First-principles data

MnPd₃Cu₃ (space group P6₃/m) was studied in r²SCAN, where its mean Mn Bader volume equals 11.1 Å^3, its mean Pd Bader volume equals 15.8 Å^3 and its mean Cu Bader volume equals 12.0 Å^3. Within r²SCAN, BaPt₂In₃ (space group C2/m) is found to have a mean Ba Bader volume of 26.1 Å^3, a mean Pt Bader volume of 27.6 Å^3 and a mean In Bader volume of 20.9 Å^3. Within r²SCAN, SrAu₃Al₃ (space group P2₁/m) is found to have a mean Sr Bader volume of 20.1 Å^3, a mean Au Bader volume of 32.6 Å^3 and a mean Al Bader volume of 9.5 Å^3. Within r²SCAN, Pt(PO4)(OH) (space group P-1) is found to have a mean Pt Bader volume of 12.3 Å^3, a mean H Bader volume of 1.5 Å^3, a mean P Bader volume of 2.8 Å^3 and a mean O Bader volume of 13.5 Å^3.